First-principles data

## RbBSe3 [P21/c]
DFT-r2SCAN results
shear modulus μ: 10 GPa
elastic modulus (E): 24 GPa

## Ca4NH5 [P-3m1]
r²SCAN+rVV10 results
shear modulus μ: 12 GPa
elastic modulus (E): 34 GPa

## MgGeAsP [I212121]
r²SCAN+rVV10 results
shear modulus μ: 32 GPa
elastic modulus (E): 82 GPa

## antifluorite Li2Te
DFT-r2SCAN results
shear modulus μ: 20 GPa
elastic modulus (E): 48 GPa

## LiSi2N3 [Cmc21]
r²SCAN+rVV10 results
shear modulus μ: 132 GPa
elastic modulus (E): 314 GPa

## TiMnPt2 [P4/mmm]
DFT-r2SCAN results
shear modulus μ: 88 GPa
elastic modulus (E): 230 GPa

## ordered Ga0.5Al0.5Sb [P-4m2]
r²SCAN+rVV10 results
shear modulus μ: 33 GPa
elastic modulus (E): 84 GPa

## MnFeSi2 [P21]
DFT-r2SCAN results
shear modulus μ: 119 GPa
elastic modulus (E): 295 GPa

## CeCoSi3 [I4mm]
DFT-PBEsol results
shear modulus μ: 77.6 GPa
elastic modulus (E): 195 GPa

## Li2CaI4 [Cmmm]
r²SCAN+rVV10 results
shear modulus μ: 11 GPa
elastic modulus (E): 28 GPa

## SrO3 [Aea2]
DFT-r2SCAN results
shear modulus μ: 20 GPa
elastic modulus (E): 54 GPa

## KNaS [Pnma]
DFT-r2SCAN results
shear modulus μ: 17 GPa
elastic modulus (E): 42 GPa